Calculated properties

compound  space group  method  minimum optical phonon frequency at q = 0 [cm^-1]  highest phonon frequency at Γ with the non-analytical term correction [cm^-1]
K<sub>2</sub>GeAs<sub>2</sub>  #72  r²SCAN+rVV10  67  276
Tl2Sn2Te3  C2/m  r²SCAN+rVV10  -18  150